Computed values

Pt-Cu-Al compound PtCu2Al6 (Immm) / r²SCAN (remark: metallic, and in good metals electrons carry most of the heat) / K/μ 2.08 / longitudinal sound velocity v_L 5.89 km/s / transverse wave speed c_T 3.19 km/s / average speed of sound 3.56 km/s / Θ_D 418 K / amorphous limit of the lattice thermal conductivity 1.1 W/mK